DFT results

Crystal	Symmetry	Case	Method	Result
fluorite-type silicon(IV) oxide	Fm-3m, no. 225	-	RPA@r²SCAN	energy relative to the Pa-3 phase 804.9 meV per atom
Nb4V2Mo3	P-3m1	+2% biaxial strain in the (0001) plane	DFT-r2SCAN	(0001) out-of-plane strain -2.057 %
ZrV4Se10	P-3m1	-	r²SCAN+rVV10	average volume per atom 21 Å3/atom
SnZnNa2Se4	I-42m, no. 121	ordered I-42m structure with 33% unlike-atom pairs	SOGGA	relative energy taking the I-42m atomic ordering with 100% unlike-species pairs as zero 45.07 meV per atom
Zr2Nb2AlGa	P4/nmm	-	DFT-r2SCAN	average volume per atom 19 Å3/atom
Ca3SeTe2	P-3m1	on the lattice of Ca3STe2	SevenNet-0 (machine-learned potential)	G_Hill 21.36 GPa; polycrystalline Young's modulus (Hill) 55.69 GPa; elastic stiffness coefficient c11 74.96 GPa; elastic stiffness coefficient c12 31.84 GPa; elastic stiffness coefficient c13 35.87 GPa; elastic stiffness coefficient c33 67.99 GPa
NbRu2Al	Fm-3m	-	DFT-r2SCAN	electronic DOS in a window of about ±0.4 eV centered on the Fermi energy 0.074 states/eV per atom
ScSiSe3	R-3, no. 148	+3% (0001) biaxial strain	rev-vdW-DF2	calculated direct gap E_g,dir 1.349 eV